DFT results

The band of the C-H stretch of CH3 bonded to N (the highest in wavenumber of 5 such; one mode per cell) at the reacting site after the step Hf(NMe2)4 → Hf(NMe2)3* + NMe2* on bare Ru(0001) (1.0 nm² cell) was studied in DFT (PBEsol) (remark: not checked against measurements; the product may have lower forms), where its infrared intensity (per cell, field normal to the surface) equals 0.9 km/mol.